Calculated properties

Nb2 Ni1 Pd1 [P4/mmm] by DFT-r2SCAN → imaginary part of the interband dielectric function at 3 eV 19, imaginary part of the interband dielectric function at 5 eV 12
F6 Hg3 U1 [P-31m] by r2SCAN+rVV10 → imaginary part of the interband dielectric function at 0.5 eV 0.36, imaginary part of the interband dielectric function at 0.75 eV 0.14, imaginary part of the interband dielectric function at 1 eV 0.28, imaginary part of the interband dielectric function at 1.25 eV 1.1, imaginary part of the interband dielectric function at 1.5 eV 1.2, imaginary part of the interband dielectric function at 2 eV 0.65
Ga2 Sr1 Zn6 [P4/mmm] by DFT-r2SCAN → imaginary part of the interband dielectric function at 3 eV 16, imaginary part of the interband dielectric function at 5 eV 3.2
Hf3 N6 Sc1 Zr2 [C2/m] by DFT-r2SCAN → imaginary part of the interband dielectric function at 3 eV 1.1, imaginary part of the interband dielectric function at 5 eV 3.7
GeP4 [P21/c] by DFT-r2SCAN → imaginary part of the interband dielectric function at 0.5 eV 21, imaginary part of the interband dielectric function at 0.75 eV 17, imaginary part of the interband dielectric function at 1 eV 18, imaginary part of the interband dielectric function at 1.25 eV 18, imaginary part of the interband dielectric function at 1.5 eV 18, imaginary part of the interband dielectric function at 2 eV 22
Rh4 Sc1 Zn8 [I4/mmm] by DFT-r2SCAN → imaginary part of the interband dielectric function at 3 eV 12, imaginary part of the interband dielectric function at 5 eV 6.5
Y3Au2Al3 [P-62m] by DFT-r2SCAN → imaginary part of the interband dielectric function at 0.5 eV 52, imaginary part of the interband dielectric function at 0.75 eV 50, imaginary part of the interband dielectric function at 1 eV 49, imaginary part of the interband dielectric function at 1.25 eV 38, imaginary part of the interband dielectric function at 1.5 eV 27, imaginary part of the interband dielectric function at 2 eV 15
Ti6NbZn [P4/mmm] by DFT-r2SCAN → imaginary part of the interband dielectric function at 3 eV 16, imaginary part of the interband dielectric function at 5 eV 6.7